Hg2Zn2SeS3 (space group C2) / DFT (PBEsol) / V/N 22.8 Å³/atom
Mg2Zn2S3Se (space group P3m1) / WC / V/N 21.7 Å³/atom
trigonal ordered Ga0.75Al0.25P0.25As0.75 (space group P3m1), -1% biaxial strain parallel to (0001) / DFT (PBEsol) / V/N 21.7 Å³/atom
tetragonal Ta5MoSi2 (space group P-4m2) / DFT (PBEsol) / V/N 15.9 Å³/atom
monoclinic Li2AlRhO4 (space group P2/m) / SevenNet-0 (machine-learned potential) / V/N 9.1 Å³/atom
hexagonal W4VN5 (space group P-6m2) / hybrid DFT (HSE06) / V/N 9.7 Å³/atom
tetragonal WPtCd (space group P4/nmm), -1.5% biaxial strain parallel to (001) / SG4 / V/N 16.3 Å³/atom
monoclinic Cu2MgSiSe2Te2 (space group C2) / PET-MAD-S 1.6 (machine-learned potential) / V/N 24.7 Å³/atom
rhombohedral AlB3N3As (space group R3m) / r2SCAN+rVV10 / V/N 8.9 Å³/atom
monoclinic ordered Ag2Si0.5Ge0.5Te3 (space group Cm) / DFT (PBEsol) / V/N 29.9 Å³/atom
TaNi4 (space group I4/m) / r2SCAN-L / V/N 11.9 Å³/atom
orthorhombic CdSbP (space group I2_12_12_1) / PET-OMAD-S (machine-learned potential) / V/N 25.5 Å³/atom
trigonal ordered ScIn0.5Ga0.5O3 (space group P-3m1), ε_[0001] = -1%, uniaxial / SG4 / V/N 12.1 Å³/atom
rhombohedral LuZnPO (space group R-3m) / DFT (PBEsol) / V/N 15.4 Å³/atom
Zn2STe (space group P3m1), +1% uniaxial strain along [11-20] / DFT (PBEsol) / V/N 23.5 Å³/atom
rhombohedral PdPtCl6 (space group R-3) / DFT (r2SCAN) / V/N 21.6 Å³/atom